[rev-vdW-DF2] reaction MoCp2* → Mo(Cp)* + (Cp)* on Mo(321) (remark: the barrier may be too low, as DFT didn't follow the whole path): Mo-C distance in the transition state (breaking bond) = 3.16 Å, magnitude of the transition state's imaginary frequency (rigid slab) = 41 cm-1, net Bader charge on the adsorbate in the transition state = -1.88 e, zero-point correction to the forward barrier = -0.07 eV